RPBE on PBEsol geometries run on Ta (Im-3m), Bi solute substituting for Ta at the edge dislocation with Burgers vector 1/2⟨111⟩, Burgers vector 1/2⟨111⟩, line along ⟨112⟩, glide plane (110), one defect per 8.0 Å of line (remark: the same calculation in r2SCAN missed its lab check) finished: binding energy to the dislocation (positive = attractive) = 0.50 eV
r2SCAN+rVV10//rev-vdW-DF2 run on Ta(HCl)(NH2)Cl adsorbed on the N-terminated (10-11) surface of ε-TaN (remark: the same calculation in rev-vdW-DF2 missed its lab check; some starts fell apart, so it may be short-lived) finished: formation energy taking Ta(s), HCl(g), NH3(g) and H2(g) as the reference states = -3.87 eV
HSE06 on r2SCAN geometries run on In-Ga-Zn oxide (amorphous, 2:3:1 metal atomic ratio), O atom (bonded to 2 In and 1 Ga; to 2 In and 2 Ga without the defect; 2.42 Å from the defect) at an O vacancy (charge +2; the missing O was bonded to 1 In and 2 Ga; nearest metals In at 2.2 Å, Ga at 2.2 Å, Ga at 2.3 Å, In at 3.4 Å and Zn at 3.4 Å) (remark: such values missed their lab check; a learned potential made the glass) finished: C_Q(¹⁷O) = 4.63 MHz
PBEsol ΔSCF on r2SCAN+rVV10 geometries run on Al2O3(0001) (α phase, clean surface), surface Al atom (bonded to 5 O; 1.6 Å below the adsorbate-free surface's top heavy atom; one of 2 alike) beside intact adsorbed MoOCl4, coverage 0.73 per nm² (remark: its lab check passed, but had no case like this; partly dissociated, with a bond stretched by over 18%; its calibration, in a metal, may not carry over; a bond of the surface opens) finished: EB(Al 2p3/2) (adsorbate-free surface E_vac = 0, calibrated to one experimental line) = 78.49 eV
transition-state theory on optB88-vdW//r2SCAN+rVV10 run on Cu (111), bare, reaction Et2S → C4H9S* + H* (by C-H scission; Et2S = diethyl sulfide), 0.88 nm² cell, gas at 10 Pa (remark: r2SCAN+rVV10 missed its lab check on sticking probabilities; assumes that the H is carried off) finished: log10 of the site-normalised net rate (s⁻¹) at 150 °C, parallel reactions not considered = -5.0, log10 of the site-normalised net rate (s⁻¹) at 250 °C, parallel reactions not considered = -4.0, log10 of the site-normalised net rate (s⁻¹) at 350 °C, parallel reactions not considered = -3.2, log10 of the site-normalised net rate (s⁻¹) at 450 °C, parallel reactions not considered = -2.7
LAK on r2SCAN geometries run on amorphous InGaZnO4 (a-InGaZnO4), O atom (bonded to 1 Ga and 2 Zn at 1.83 to 1.93 Å), defect-free, quenched sample 6 (remark: such values missed their lab check; a learned potential made the glass) finished: C_Q(¹⁷O) = 2.59 MHz
DFT (LDA) run on Gd-substituted m-phase ZrO2 (P21/c) with a Gd cation fraction of 6.25% and a compensating O-vacancy fraction of 1.56%, clamped to the polar phase's (111) plane at +3% biaxial strain, in its own lowest orientation, one quasi-random Zr30Gd2O63 cell (remark: not checked against measurements) finished: shortest lattice parameter of the pseudocubic cell = 4.984 Å, intermediate edge length of the pseudocubic cell = 5.122 Å, pseudocubic long-axis length = 5.331 Å
rev-vdW-DF2 run on unmodified HfO2(-111) in the monoclinic phase, ordered monolayer of the amine C12H27N (R-NH2 → RNH2*, R = dodecyl), 4.58 molecules per nm², 2 per cell (remark: this kind of calculation missed its lab check) finished: monolayer thickness d between the uppermost atoms of the uncoated substrate and of the molecules, neglecting H = 12.7 Å
ωB97X-D3(BJ) run on the product complex of the gas-phase ligand exchange Co(CH2CHCH2)(CO)3 + SiH3N(CH3)2 → Co(N(CH3)2)(CO)3 + SiH3CH2CHCH2, singlet finished: ΔS(298 K, 1 bar) relative to separated reactants = -208.4 J/(mol K), Hirshfeld partial charge summed over the first reactant's atoms = 0.17 e
DFT (r2SCAN) run on CW (P-6m2), vacancy-mediated sodium diffusion, on W's site, paired with a vacancy of W (remark: this method missed its lab check; may not be converged with the cell's size) finished: Ea for diffusion at constant cv = 2.76 eV
PBEsol on rescaled r2SCAN geometries run on Si2V (P6222), isolated 0.35 nm thick (10-10) slab, 5 atomic layers, both faces Si-terminated and cut 0.64 Å above the next Si layer, 300 K, current along [0001] (remark: not checked against measurements; functionals differ widely on its moments) finished: width-normalized ballistic conductance at ΔEF = -0.2 eV = 3.06 G₀/nm, width-normalized ballistic conductance at ΔEF = -0.1 eV = 2.42 G₀/nm, width-normalized ballistic conductance at ΔEF = +0.1 eV = 2.82 G₀/nm, width-normalized ballistic conductance at ΔEF = +0.2 eV = 3.20 G₀/nm
r2SCAN + T-matrix and Boltzmann transport run on diamond cubic Si (Fd-3m), platinum interstitial, neutral, 1e20 defects/cm³ (remark: this method missed its lab check; rough, as an atom is too loosely held to be harmonic) finished: κL (300 K, massless defect, IFC perturbation only) = 95.7 W/mK
a collision-limit estimate on PBE0-D3(BJ) run on the gas-phase reaction ZnMe(NEt2) → ZnMe + NEt2 (remark: not checked against measurements) finished: upper-limit estimate of log10(k∞ / s⁻¹) at T = 200 °C = -12.5, upper-limit estimate of log10(k∞ / s⁻¹) at T = 300 °C = -7.1, upper-limit estimate of log10(k∞ / s⁻¹) at T = 400 °C = -3.3
r2SCAN+rVV10 run on tetragonal-phase (P4mm) BaTiO3(001) with RuO2-terminated SrRuO3(001) top and bottom contacts shorted together, 9 cation planes thick, ending in BaO, cubic perovskite SrRuO3 strained to fit the film, abrupt single-domain model, polarity named as it started, at the interface that the polarization points toward (remark: not checked against measurements; the film lost most of its polarization as it relaxed) finished: number of contacts per unit area between film O and electrode Ru atoms = 6.4 per nm², smallest interatomic separation between film-side O and electrode-side Ru = 2.02 Å, avg. contact length, film O to electrode Ru = 2.02 Å, number of contacts per unit area between film Ba and electrode O atoms = 25.4 per nm², smallest interatomic separation between film-side Ba and electrode-side O = 2.84 Å, avg. contact length, film Ba to electrode O = 2.84 Å
hybrid DFT (HSE06) run on interstitial O in amorphous In-Ga-Zn oxide (In:Ga:Zn = 1:2:1), at a site where it rests at charge 0 as a peroxide ion, with O bonded to Ga at 1.93 Å, Zn at 2.11 Å, and O bonded to Ga at 1.93 Å, In at 2.23 Å (remark: a learned potential made the glass; not checked against measurements, and a related check on crystals missed; one site in one model) finished: transition level (0/−2) above Ev = 1.60 eV
DFT (r2SCAN) run on Rh (Fm-3m), isolated 0.44 nm thick (111) slab, 2 atomic layers, 300 K, current along [1-21] (remark: not checked against measurements; the relaxation wasn't fully converged; magnetic here, unlike the bulk, perhaps spuriously; its moments are unsure; another spin state competes) finished: width-normalized ballistic conductance at ΔEF = -0.2 eV = 11.4 G₀/nm, width-normalized ballistic conductance at ΔEF = -0.1 eV = 11.5 G₀/nm, width-normalized ballistic conductance at ΔEF = +0.1 eV = 10.4 G₀/nm, width-normalized ballistic conductance at ΔEF = +0.2 eV = 11.0 G₀/nm
DFT (r2SCAN) run on monoclinic O2Zr, lead at the zirconium position, charge -2 finished: q_Bader(O) averaged over 2 atoms 2.3 Å from the defect center = -1.27 e, q_Bader(O) averaged over 2 atoms 2.4 Å from the defect center = -1.30 e, q_Bader(O) averaged over 2 atoms 2.5 Å from the defect center = -1.33 e, Bader partial charge q on one oxygen atom lying 2.6 Å from the defect center = -1.34 e, Bader partial charge q on one zirconium atom lying 3.4 Å from the defect center = 2.63 e, q_Bader(Zr) averaged over 4 atoms 3.5 Å from the defect center = 2.65 e
HSE06 on r2SCAN geometries run on a-GaZnO (Ga:Zn = 2:1), Ga atom (neighbours O at 1.81, 1.82, 1.85 and 1.91 Å; nearest metal Zn at 3.08 Å; 3.66 Å from the defect) at an O vacancy (charge +1; the missing O was bonded to 1 Ga and 2 Zn; nearest metals Zn at 1.5 Å, Ga at 2.0 Å, Zn at 2.8 Å, Ga at 3.0 Å and Zn at 3.1 Å) (remark: a learned potential made the glass; this form is never the stable one in HSE06) finished: s-channel spin population in the atom's projector augmented-wave sphere = 0.002 electrons, atomic p spin population (PAW sphere) = 0.002 electrons, d-projected spin population within the atomic PAW sphere = 0.001 electrons
r2SCAN-D4/SMD//B3LYP-D4 run on hydrolytic cleavage of the germanium–oxygen bond of the GeO2 model compound Ge(OGeH3)(OH)2-OGeH3 by H2O in an aqueous medium, 3 further explicit waters, in pure water, an alternative to the lowest path found, associative path (remark: this method missed its lab check) finished: effective activation Gibbs energy at 25 °C (maximum rise above the lowest preceding minimum, reactants included) = 46.4 kJ mol⁻¹
r2SCAN+rVV10 run on hydrogenated amorphous silicon carbonitride (SiCN:H) with 21% H (modelled as Si46N32C26H28), one HCl molecule, at one cell's bottleneck, in a ring of 11 Si, 5 C and 6 N atoms, centred 1.77 Å from the nearest atom of the undisturbed glass, closest contact H to H 1.42 Å (remark: not checked against measurements; the glass is a bond-switching model; for the intact gas, which may also react with the glass; counted from a lower form of the glass) finished: percolation barrier for diffusion through the glass, measured from the deepest site = 1.48 eV
r2SCAN+rVV10 run on wurtzite GaN with B on 8.33% of the cation sites, (0001) film at -3% biaxial strain, one quasi-random Ga44B4N48 cell, lowest unconstrained path found for polarization reversal in 48 formula units (remark: not checked against measurements) finished: ferroelectric switching energy barrier = 129.6 meV per formula unit
PBE0-D3(BJ) on r2SCAN+rVV10 geometries run on a-SiCN:H with 39 at.% H (modeled as Si36N22C28H54), reaction Si-CH3 + NH3 → Si-NH2 + CH4 of one molecule with one Si-CH3 bond, at one 1.86 Å bond picked for a low transition state, with the attacked Si bonded to 2 N and 2 C, and the leaving C to 3 H and 1 Si at angles of 110°, 111° and 112° to the bond (remark: the glass is a bond-switching model) finished: theoretical Γ-point band gap of the cell before the molecule is introduced = 5.39 eV, theoretical cell bandgap at the Γ point with the molecule adjacent, prior to reaction = 5.37 eV, theoretical zone-center band gap of the transition-state supercell = 5.37 eV, theoretical band gap Eg of the simulation cell (Γ point, product) = 5.39 eV
RPBE//r2SCAN+rVV10 run on LaCl3 (10-10), reaction La(hfac)2* + Cl* + Hhfac(g) → La(hfac)3* + HCl(g) at a top La atom (originally bonded to 8 Cl), 1.96 nm² cell (remark: not checked against measurements; a state may be metastable) finished: energy of reaction for ligand uptake = 1.09 eV
ωB97M-V/SMD//B3LYP-D4 run on intermediate in the aqueous cleavage of the Si-O bond of Si(CH3)2(OH)-OSiH3 (a cluster model of a low-k organosilicate) by acid hydrolysis with H3O⁺, 3 further explicit waters, etchant at 1 mol/L, associative path; at this point: adduct finished: WBI of the Si–O bond to the leaving group = 0.37, charge of the central Si in Knizia's intrinsic atomic orbital scheme = 1.66 e, q_IAO(leaving O) = -0.83 e
ωB97X-D3(BJ) run on gaseous TaF4(NHMe)⁺, doublet, cation of: tetrafluoro(methylamido)tantalum finished: zero-point energy = 1.685 eV
ωB97X-D3(BJ) run on gaseous FeCp⁻, quintet, anion of: (cyclopentadienyl)iron finished: Fe Hirshfeld charge = -0.39 e, Hirshfeld charge on the Cp ligand = -0.61 e, Hirshfeld spin on Fe = 3.84, Cp spin population (Hirshfeld) = 0.16
CCSD(T)//ωB97X-D3(BJ) run on reaction RuHCl(g) + e⁻ → RuH⁺(g) + Cl(g) + 2e⁻ (remark: not checked against measurements; a ground state's spin is unsure) finished: thermochemical threshold at 0 K = 11.69 eV
PBE0-D3(BJ) run on gaseous ScCp2I finished: r_min(Sc–C), centre to ligand = 2.440 Å, longest scandium-carbon distance from centre to ligand = 2.466 Å, R(Sc-I), central atom-ligand = 2.769 Å, intrinsic atomic orbital partial charge on the central scandium = 1.22 e, QTAIM atomic charge q(Sc) at the central atom = 1.80 e
rev-vdW-DF2 run on Ti(N(CH3)2)2 adsorbed on Si-terminated C54-TiSi2(111) finished: q_ads (Bader) = -0.24 e, adsorption-induced work function shift Δφ for a surface area of 1.36 nm² per adsorbate = -1.00 eV, highest harmonic wavenumber of the adsorbate = 3008 cm^-1
r2SCAN + transition-state theory run on interstitial H in amorphous In-Ga-Zn oxide (In:Ga:Zn = 5:1:6), 162-atom sample no. 3 (remark: a learned potential made the glass; the activation energy is too high, to judge by measurements) finished: Ea(D) of the defect (q = +1, 100–400 °C) = 1.32 eV, log10 of the frequency factor D0 for diffusion in cm²/s, charge +1, 100–400 °C = -1.0
r2SCAN+rVV10//rev-vdW-DF2 run on adsorbed Sc(CH3CH(CH2)CH3)Br2 on the aluminum/scandium-terminated (111) surface of Al3Sc (remark: the same calculation in rev-vdW-DF2 missed its lab check) finished: formation energy taking Sc(s), HBr(g), CH4(g) and H2(g) as the reference states = -3.24 eV
RPBE at r2SCAN's lattice run on 4H-CSi (P63mc), carbon–hydrogen complex (C_Si–H_i), 4H polytype, charge 0, Cs symmetry finished: defect bond length d_H-C (shortest) = 1.106 Å, average distance between the defect C atom and 3 neighboring C atoms = 1.570 Å